the gas-phase reaction Si(SiH3)Cl3 → SiCl3 + SiH3 was studied in PBE0-D3(BJ), where its Si-Si distance to the leaving ligand in the reactant equals 2.330 Å, its Σ(Wiberg-Mayer bond orders) to the leaving ligand equals 0.91, its relaxed force constant of the bond that breaks equals 175 N/m, its Q_Bader(L), L = leaving ligand, reactant geometry equals 0.51 e and its unrelaxed electronic dissociation energy equals 321 kJ mol⁻¹.

Within PBE0-D3(BJ), the gas-phase reaction Si(SiMe3)F3 → SiF3 + SiMe3 is found to have a Si-Si distance to the leaving ligand in the reactant of 2.338 Å, a Σ(Wiberg-Mayer bond orders) to the leaving ligand of 0.87, a relaxed force constant of the bond that breaks of 171 N/m, a Q_Bader(L), L = leaving ligand, reactant geometry of 0.61 e and an unrelaxed electronic dissociation energy of 360 kJ mol⁻¹.